Calculated properties

Compound, Space group, Method, ΔE_f [eV per atom], measured
La3Pb, "Pm-3m, No. 221", r2SCAN meta-GGA, -0.49, -
SmZn2Ge2, "I4/mmm, No. 139", r2SCAN meta-GGA, -0.44, -
Pb2(SeO3)F2, "Cm, No. 8", r2SCAN+rVV10, -1.66, -
CuZr3Te6, "P2_1/m, No. 11", DFT (PBEsol), -0.78, -
LaI3, "Cmcm, No. 63", r2SCAN+D4, -1.78, formation enthalpy = -669.4 kJ/mol
AlWO4, "C2/m, No. 12", r2SCAN+rVV10, -2.76, -
1T-TaS2, -, r2SCAN meta-GGA, -1.18, TaS2 (phase not stated): formation enthalpy = -354 kJ/mol (298.15 K)
KZrS2, "P6_3/mmc, No. 194", DFT (PBE), -1.51, -
AlSiS3, C2/m, r2SCAN+rVV10, -0.93, -
NaCa3N, P3m1, r2SCAN meta-GGA, -0.49, -
LiPdBi, "I4mm, No. 107", r2SCAN+rVV10, -0.40, -
Tl2BaSe2, "P-3m1, No. 164", r2SCAN+rVV10, -1.19, -
Hf3P2, "P-3m1, No. 164", r2SCAN meta-GGA, -1.02, -
hexagonal Ba2P2O7, -, r2SCAN meta-GGA, -2.98, -
LiNbS2, R3m, r2SCAN meta-GGA, -1.49, -
KAgMgTe2, "P3m1, No. 156", r2SCAN+rVV10, -0.87, -
BaPdBi, "P6_3/mmc, No. 194", r2SCAN+rVV10, -0.84, -
Rb2TeO3, P21/c, r2SCAN meta-GGA, -1.60, -
PdCu4Al2, "I4/mmm, No. 139", DFT (PBEsol), -0.33, -
RbMgI3, "R-3, No. 148", r2SCAN+rVV10, -1.36, -
Ba3TaAs3O, "Pnma, No. 62", r2SCAN+rVV10, -1.70, -
RbCaI3, "R-3c, No. 167", r2SCAN+rVV10, -1.78, -
Rh2Al9, "P2_1/c, No. 14", r2SCAN meta-GGA, -0.52, -
BaHgSe2, "Pnma, No. 62", r2SCAN+rVV10, -1.35, -